crystal & space group & method & remark & highest-frequency Γ mode without LO–TO splitting [1/cm] \\
\hline
monoclinic ordered Ga0.4Sc0.6N & C2/m & PET-MAD-S 1.6 (machine-learned potential) & without LO-TO splitting & 677 \\
rhombohedral ZnHfO3 & R3c & DFT (r2SCAN) & without LO-TO splitting & 758 \\
MoTiAl2 & P4/mmm & HISS & doubtful: differences from other cells or methods may come from unequal k-meshes, smearings or other settings; without LO-TO splitting & 367 \\
tetragonal NbMnGa & I4mm & DFT (PBEsol) & without LO-TO splitting & 275 \\